First-principles data

Compound	Symmetry	Functional	Efficiency η of a metalens zone (λ = 532 nm) [%]
LiY6Al3S14	P3	Meep, on r2SCAN+rVV10 with the gap of HSE06	68
BST50 (BaSrTi2O6)	P4/mmm	Meep, on r2SCAN with the gap of HSE06	51
La2O2Te	I4/mmm	Meep, on r2SCAN+rVV10 with the gap of HSE06	68
TiNbO3N	P21	Meep, on r2SCAN with the gap of HSE06	79
LiLa3Y3Al3Se14	P1	Meep, on r2SCAN+rVV10 with the gap of HSE06	75
Pb2Ti3SnW3O18	P-1	Meep, on r2SCAN with the gap of HSE06	69
ZrTiNb2O6N2	P-1	Meep, on r2SCAN with the gap of HSE06	63
Pb2HfTiO6	Pc	Meep, on r2SCAN with the gap of HSE06	56
SiC	P-3m1	Meep, on r2SCAN with the gap of HSE06	68
La2TiTaO3N3	Pc	Meep, on r2SCAN with the gap of HSE06	80
LiY6Al3Se14	P3	Meep, on r2SCAN+rVV10 with the gap of HSE06	78
Al2CS	P-3m1	Meep, on r2SCAN with the gap of HSE06	49